Computed values

Formula	Space group	Method	Volume-normalised absorption cross-section of a small spherical particle in water over 400–700 nm [μm²/μm³]	Volume-normalised absorption cross-section of a small spherical particle in water over 700–1350 nm [μm²/μm³]
B$_{3}$Ir$_{2}$	C2/m	r2SCAN	12	5.8
TiPtZn2	P21/m	r2SCAN	16	4.4
Al$_{3}$Au$_{2}$IrZr$_{3}$	P$\bar{6}$2m	r2SCAN	15	5.2
Al$_{4}$LaPd$_{2}$Rh	R$\bar{3}$m	r2SCAN	24	6.3
Ge$_{3}$La$_{2}$	Immm	r2SCAN	13	3.6
MgRh$_{4}$Sc	F$\bar{4}$3m	r2SCAN	13	3.0
Au$_{2}$In$_{9}$La$_{3}$	Immm	r2SCAN	13	4.0
NbCoZn2	F-43m	r2SCAN	11	2.8
ScMgCu	P-62m	r2SCAN	28	4.8
BiGa	C2/m	r²SCAN+rVV10	7.5	1.6
Heusler SmAu₂In	-	r2SCAN	27	3.0
Hf2Ni9Sn	P4/mmm	r2SCAN	12	2.4
Ga$_{9}$La$_{3}$Ru$_{2}$	Immm	r2SCAN	13	4.0
AuCu$_{2}$Sb$_{8}$Y$_{4}$	I$\bar{4}$2m	r2SCAN	14	7.0
Au$_{3}$Cu$_{8}$Sc	P3m1	r2SCAN	17	4.0
Rb	Fddd	r2SCAN	28	74